Calculated properties

* CdMgZn<sub>3</sub>S<sub>2</sub>Te<sub>3</sub> (Cm, no. 8): r2SCAN meta-GGA average electron effective mass 0.16 mₑ
* Mg4N2Se (Cmcm): PET-OMat-S (machine-learned potential) polycrystalline shear modulus in the Voigt-Reuss-Hill approximation 51.51 GPa, Young's modulus E in the Hill approximation 129.3 GPa, ν (Hill average) 0.255, polycrystalline longitudinal sound velocity 6.801 km s⁻¹, transverse acoustic velocity v<sub>T</sub> in polycrystalline form 3.901 km s⁻¹, Debye temperature derived from elastic moduli 531.4 K
* TiNi<sub>6</sub>In (P4/mmm, no. 123): SCAN (remark: doubtful: it includes the strain energy of another functional's geometry) formation enthalpy -0.27 eV/atom
* RbICl<sub>2</sub> (P6<sub>3</sub>/mmc, no. 194): PBEsol+D3(BJ) calculated energy gap 2.09 eV
* Ga2SeTe2 (Cc): r2SCAN meta-GGA direction-averaged optical dielectric constant 7.975, orientationally averaged refractive index in the long-wavelength limit 2.824
* Ti<sub>2</sub>AgH<sub>2</sub> (I4/mmm, no. 139): DFT (PBEsol) electronic DOS in a window of about ±0.2 eV centered on the Fermi energy 0.679 states/eV per atom
* HfTiMoNi (F-43m, no. 216): DFT (PBEsol) calculated energy gap 0.00 eV
* Tl<sub>2</sub>AsF<sub>5</sub> (I4mm, no. 107): HSE06 hybrid DFT calculated energy gap 4.67 eV
* CaRh2GaSi (I4mm), at 15 GPa: HISS+SOC calculated energy gap 0.00 eV
* InAlN<sub>2</sub> (Pmm2, no. 25): DFT (PBEsol) calculated energy gap 0.90 eV; vs observed: Al0.5In0.5N (alloy, wurtzite, P63mc): optical gap = 2.56 eV (film, sputtered on sapphire, degenerate n-type 10^20-10^21 cm-3, Burstein-Moss shifted)
* Li<sub>2</sub>CdBr<sub>4</sub> (P-42m, no. 111): r²SCAN+D3(BJ)-ATM calculated smallest direct gap 3.768 eV
* Zr2Co2Ni (Immm): r2SCAN meta-GGA formation enthalpy -0.21 eV/atom
* LaAu<sub>2</sub>Si<sub>2</sub> (I4/mmm, no. 139): PBEsol+SOC electronic DOS in a window of about ±0.2 eV centered on the Fermi energy 0.388 states/eV per atom
* BN (F-43m, no. 216), shear strain of +2.25% between the [110] and [001] directions: HSE06 hybrid DFT calculated energy gap 5.74 eV; vs observed: unstrained BN (zincblende, F-43m): band gap = 6.4 eV (300 K, indirect)
* TaTiSi<sub>4</sub> (Cm, no. 8): HSE06 hybrid DFT electronic DOS in a window of about ±0.2 eV centered on the Fermi energy 0.320 states/eV per atom
* Mg<sub>3</sub>LaAl<sub>8</sub> (P3m1, no. 156): r²SCAN+SOC electronic DOS in a window of about ±0.4 eV centered on the Fermi energy 0.389 states/eV per atom